Simulation summary

[DFT (r2SCAN)] Ti3HfGe4Si4 (C2): mean bond length between the Hf site and its 10 nearest neighbours = 2.774 Å